First-principles data

gaseous Mn(EtCp), name: (ethylcyclopentadienyl)manganese by binary-encounter-Bethe (BEB) theory on G0W0 levels//ωB97X-D3(BJ) (remark: not checked against measurements) -> total electron-impact ionization cross section at 8 eV 0.270 Å², total electron-impact ionization cross section at 10 eV 1.29 Å², total electron-impact ionization cross section at 12 eV 2.35 Å², total electron-impact ionization cross section at 15 eV 4.73 Å², total electron-impact ionization cross section at 20 eV 9.25 Å², total electron-impact ionization cross section at 30 eV 15.7 Å²
gaseous LaO, name: lanthanum monoxide by binary-encounter-Bethe (BEB) theory on G0W0 levels//ωB97X-D3(BJ) (remark: not checked against measurements) -> total electron-impact ionization cross section at 8 eV 1.51 Å², total electron-impact ionization cross section at 10 eV 2.45 Å², total electron-impact ionization cross section at 12 eV 3.65 Å², total electron-impact ionization cross section at 15 eV 5.04 Å², total electron-impact ionization cross section at 20 eV 6.49 Å², total electron-impact ionization cross section at 30 eV 7.97 Å²
gaseous Co(O2CH), name: (formato)cobalt by binary-encounter-Bethe (BEB) theory on Hartree-Fock orbitals with an ωB97M-V threshold (remark: not checked against measurements) -> total electron-impact ionization cross section at 8 eV 0.00328 Å², total electron-impact ionization cross section at 10 eV 0.0675 Å², total electron-impact ionization cross section at 12 eV 0.223 Å², total electron-impact ionization cross section at 15 eV 0.900 Å²
gaseous Zn(SiMe3), name: (trimethylsilyl)zinc by binary-encounter-Bethe (BEB) theory on G0W0 levels//ωB97X-D3(BJ) (remark: not checked against measurements) -> total electron-impact ionization cross section at 8 eV 0.449 Å², total electron-impact ionization cross section at 10 eV 1.03 Å², total electron-impact ionization cross section at 12 eV 2.05 Å², total electron-impact ionization cross section at 15 eV 4.00 Å², total electron-impact ionization cross section at 20 eV 7.97 Å², total electron-impact ionization cross section at 30 eV 13.1 Å²
gaseous Y(NH2), name: amidoyttrium by binary-encounter-Bethe (BEB) theory on G0W0 levels//ωB97X-D3(BJ) (remark: not checked against measurements) -> total electron-impact ionization cross section at 8 eV 1.80 Å², total electron-impact ionization cross section at 10 eV 3.27 Å², total electron-impact ionization cross section at 12 eV 4.55 Å², total electron-impact ionization cross section at 15 eV 6.04 Å², total electron-impact ionization cross section at 20 eV 7.74 Å², total electron-impact ionization cross section at 30 eV 9.23 Å²
gaseous La(allyl)3, name: tris(allyl)lanthanum by binary-encounter-Bethe (BEB) theory on Hartree-Fock orbitals with an ωB97M-V threshold (remark: not checked against measurements) -> total electron-impact ionization cross section at 8 eV 0.241 Å², total electron-impact ionization cross section at 10 eV 1.91 Å², total electron-impact ionization cross section at 12 eV 3.51 Å², total electron-impact ionization cross section at 15 eV 6.48 Å², total electron-impact ionization cross section at 20 eV 12.1 Å², total electron-impact ionization cross section at 30 eV 20.3 Å²
gaseous Ti(NMe2)2(OH), name: bis(dimethylamido)(hydroxo)titanium by binary-encounter-Bethe (BEB) theory on G0W0 levels//ωB97X-D3(BJ) (remark: not checked against measurements) -> total electron-impact ionization cross section at 8 eV 0.125 Å², total electron-impact ionization cross section at 10 eV 0.871 Å², total electron-impact ionization cross section at 12 eV 1.90 Å², total electron-impact ionization cross section at 15 eV 4.25 Å², total electron-impact ionization cross section at 20 eV 9.39 Å², total electron-impact ionization cross section at 30 eV 16.7 Å²
gaseous In(NH2)2, name: diamidoindium by binary-encounter-Bethe (BEB) theory on G0W0 levels//ωB97X-D3(BJ) (remark: not checked against measurements) -> total electron-impact ionization cross section at 8 eV 0.0310 Å², total electron-impact ionization cross section at 10 eV 0.416 Å², total electron-impact ionization cross section at 12 eV 1.20 Å², total electron-impact ionization cross section at 15 eV 2.47 Å², total electron-impact ionization cross section at 20 eV 4.60 Å², total electron-impact ionization cross section at 30 eV 7.47 Å²
gaseous ZrOI, name: iodooxozirconium by binary-encounter-Bethe (BEB) theory on G0W0 levels//ωB97X-D3(BJ) (remark: not checked against measurements) -> total electron-impact ionization cross section at 8 eV 0.153 Å², total electron-impact ionization cross section at 10 eV 0.646 Å², total electron-impact ionization cross section at 12 eV 2.09 Å², total electron-impact ionization cross section at 15 eV 4.58 Å², total electron-impact ionization cross section at 20 eV 7.57 Å², total electron-impact ionization cross section at 30 eV 10.9 Å²
gaseous Rh(NH2)3, name: triamidorhodium by binary-encounter-Bethe (BEB) theory on Hartree-Fock orbitals with an ωB97M-V threshold (remark: not checked against measurements) -> total electron-impact ionization cross section at 8 eV 0.00890 Å², total electron-impact ionization cross section at 10 eV 0.348 Å², total electron-impact ionization cross section at 12 eV 1.02 Å², total electron-impact ionization cross section at 15 eV 2.54 Å², total electron-impact ionization cross section at 20 eV 5.18 Å²
gaseous GeH2(NH3), name: amminedihydridogermanium by binary-encounter-Bethe (BEB) theory on G0W0 levels//ωB97X-D3(BJ) (remark: not checked against measurements) -> total electron-impact ionization cross section at 8 eV 0.0270 Å², total electron-impact ionization cross section at 10 eV 0.801 Å², total electron-impact ionization cross section at 12 eV 1.77 Å², total electron-impact ionization cross section at 15 eV 3.21 Å², total electron-impact ionization cross section at 20 eV 5.12 Å², total electron-impact ionization cross section at 30 eV 7.49 Å²
gaseous Sn(OH)(Me-amd), name: (N,N'-dimethylacetamidinato)(hydroxo)tin by binary-encounter-Bethe (BEB) theory on Hartree-Fock orbitals with an ωB97M-V threshold (remark: not checked against measurements) -> total electron-impact ionization cross section at 8 eV 0.0129 Å²
gaseous Sb(vinyl)2, name: divinylantimony by binary-encounter-Bethe (BEB) theory on G0W0 levels//ωB97X-D3(BJ) (remark: not checked against measurements) -> total electron-impact ionization cross section at 8 eV 0.133 Å², total electron-impact ionization cross section at 10 eV 0.634 Å², total electron-impact ionization cross section at 12 eV 1.88 Å², total electron-impact ionization cross section at 15 eV 4.01 Å², total electron-impact ionization cross section at 20 eV 7.55 Å², total electron-impact ionization cross section at 30 eV 12.3 Å²
gaseous AsH(NH2), name: amidohydridoarsenic by binary-encounter-Bethe (BEB) theory on G0W0 levels//ωB97X-D3(BJ) (remark: not checked against measurements) -> total electron-impact ionization cross section at 8 eV 0.0520 Å², total electron-impact ionization cross section at 10 eV 0.366 Å², total electron-impact ionization cross section at 12 eV 0.919 Å², total electron-impact ionization cross section at 15 eV 2.03 Å², total electron-impact ionization cross section at 20 eV 3.70 Å², total electron-impact ionization cross section at 30 eV 5.93 Å²